DFT results

We ran r²SCAN on the vanadium rhenium ruthenium silicide V3Re3RuSi (R3m, rhombohedral) and found that its heat of formation is -0.48 eV/atom.
When K2Mg(CO3)2 (Cm) is calculated with PBE0, the heat of formation is -1.91 eV/atom.
When TaI2Cl2 (Immm) is calculated with r2SCAN+rVV10, the heat of formation is -0.99 eV/atom.
When the tantalum cobalt phosphide TaCoP (Pnma, orthorhombic) (treated as non-magnetic) is calculated with GGA-PBE, the heat of formation is -0.83 eV/atom.
We ran r²SCAN on the cerium cadmium fluoride CeCd2F8 (I-42m, tetragonal) and found that its heat of formation is -3.15 eV/atom.
When the zirconium nickel silicide ZrNi2Si2 (I4/mmm, tetragonal) is calculated with r²SCAN, the heat of formation is -0.84 eV/atom.
We ran GGA-PBE on the zirconium manganese germanide ZrMnGe (P-62m, hexagonal) and found that its heat of formation is -0.57 eV/atom.
We ran r2SCAN+U on the cesium calcium manganese fluoride Cs2CaMnF6 (P4/mmm, tetragonal) and found that its heat of formation is -3.38 eV/atom.
When the nickel cobalt selenide Ni5Co4Se8 (F-43m, cubic) is calculated with GGA-PBE, the heat of formation is -0.26 eV/atom.
Experimentally, WCl4 (C2/m) has a formation enthalpy of -443 kJ/mol (298 K). We ran HSEsol on tungsten tetrachloride (C2/m, monoclinic) and found that its heat of formation is -0.94 eV/atom.
We ran r²SCAN on ZnBePN3 (Cc) and found that its heat of formation is -0.84 eV/atom.
We ran r²SCAN on the nickel manganese selenide NiMn2Se4 (Fd-3m, cubic) and found that its heat of formation is -0.66 eV/atom.